| Crystal | Space group | Theory | Remark | Result | expt. |
|---|---|---|---|---|---|
| monoclinic intermetallic Ti3Ga4 | P2/m, monoclinic | r²SCAN | the magnetic order is undecided | largest atomic moment 0.26 μB; magnetisation 0.00 T; size of the spin polarisation at Fermi level 0.00 %; lead of parallel spins over the best other order 0.0 meV per magnetic atom | - |
| Hf2Fe3Ir | P63/mmc | r²SCAN | - | largest atomic moment 2.44 μB; magnetisation 0.00 T; size of the spin polarisation at Fermi level 0.00 %; lead of parallel spins over the best other order -16 meV per magnetic atom | - |
| Ca2CuO3 | Immm | r²SCAN | - | largest atomic moment 0.48 μB; magnetisation 0.00 T; lead of parallel spins over the best other order -84 meV per magnetic atom | ordered moment = 0.1 μB (for Cu, approximate value) |
| rhombohedral ZnMnCl4 (zinc manganese chloride) | R-3m, rhombohedral | r2SCAN+U+rVV10 | - | largest atomic moment 4.47 μB; magnetisation 0.00 T; lead of parallel spins over the best other order -2 meV per magnetic atom | - |
| triclinic Mg3ZnCr8F48 (magnesium zinc chromium fluoride) | P-1, triclinic | r2SCAN+U+rVV10 | the magnetic order is undecided | largest atomic moment 0.85 μB; magnetisation 0.13 T; lead of parallel spins over the best other order 0.0 meV per magnetic atom | - |
| monoclinic BaCaVO9P2 | P2_1/c, monoclinic | r2SCAN+U | the magnetic order is undecided | largest atomic moment 0.72 μB; magnetisation 0.06 T; lead of parallel spins over the best other order 0.0 meV per magnetic atom | - |
| triclinic Ca16GeMo15O48 | P-1, triclinic | r2SCAN+U | - | largest atomic moment 1.12 μB; magnetisation 0.02 T | - |
| monoclinic intermetallic Fe13Co2 | C2/m, monoclinic | r²SCAN | - | largest atomic moment 2.86 μB; magnetisation 2.54 T; size of the spin polarisation at Fermi level 63 %; lead of parallel spins over the best other order 106 meV per magnetic atom | - |